Calculated properties

With r2SCAN+rVV10, we obtain for a Cl-for-S substitution in wurtzite cadmium(II) sulfide a Bader charge of the Cl atom in charge state +1 of -0.66 e.
Calculations on the Cl interstitial in zircon-type hafnium orthosilicate with DFT (r2SCAN) (remark: the guest may have taken a host atom's site; this charge state isn't settled) yield a Bader charge of the Cl atom in charge state -3 of -0.67 e.